{"formula": "monoclinic Ta₅Al", "sg": "#12", "xc": "r²SCAN", "shortest distance from Al to its first shell of neighbours [Å]": 2.838, "longest distance from Al to its first shell of neighbours [Å]": 3.484}
{"formula": "monoclinic ordered KFeAl₀.₅Ga₀.₅H₆", "sg": "#5", "xc": "r²SCAN", "shortest distance from Al to its first shell of neighbours [Å]": 1.789, "longest distance from Al to its first shell of neighbours [Å]": 1.793}
{"formula": "monoclinic AlGaTeSSe", "sg": "#7", "xc": "r²SCAN", "shortest distance from Al to its first shell of neighbours [Å]": 2.272, "longest distance from Al to its first shell of neighbours [Å]": 2.668}
{"formula": "monoclinic In₃Al₃Se₂Te₄", "sg": "#8", "xc": "HSE06+D3", "shortest distance from Al to its first shell of neighbours [Å]": 2.497, "longest distance from Al to its first shell of neighbours [Å]": 2.726}
{"formula": "monoclinic ordered In₀.₂₅Al₀.₇₅As₀.₁₂₅P₀.₁₂₅Sb₀.₇₅", "sg": "#8", "xc": "HSE", "shortest distance from Al to its first shell of neighbours [Å]": 2.452, "longest distance from Al to its first shell of neighbours [Å]": 2.731}